Computed values

Calculations on IrPt4Ni7 (P-3m1) with HSE06 hybrid DFT yield a density of states within about 0.4 eV of the Fermi level of 0.343 states/eV per atom, a spin polarisation near the Fermi level of -9.15 % and a largest spin moment on one atom of 1.219 μB.
With HSE06 hybrid DFT, we obtain for AlIn2Sc5 (I4/mmm) a density of states within about 0.4 eV of the Fermi level of 0.753 states/eV per atom.
Calculations on a neutral zinc vacancy (next to 12 Zn) in Zn7Rh (Fm-3m) (32 atoms per supercell) with DFT-LDA yield a density of states within about 0.4 eV of the Fermi level of 0.366 states/eV per atom.
With r2SCAN meta-GGA, we obtain for Ir3CoTi2 (R-3m) a density of states within about 0.4 eV of the Fermi level of 1.251 states/eV per atom.
With r2SCAN meta-GGA, we obtain for Ge substituting for Ni in FePt2Ni (P4/mmm) (1 in 8) a density of states within about 0.4 eV of the Fermi level of 0.699 states/eV per atom, a spin polarisation near the Fermi level of -62.52 %, a net spin moment of the cell of 39.59 μB and a largest spin moment on one atom of 3.451 μB.
With HISS, we obtain for zirconium monosulfide (P4/nmm) a density of states within about 0.4 eV of the Fermi level of 0.472 states/eV per atom.
Calculations on HfPd2Si2 (I4/mmm) with MS1 yield a density of states within about 0.4 eV of the Fermi level of 0.455 states/eV per atom.
Calculations on gallium-site aluminum in GaRuSr2 (R3m) (25% Al doping) with DFT (PBEsol) yield a density of states within about 0.4 eV of the Fermi level of 0.683 states/eV per atom.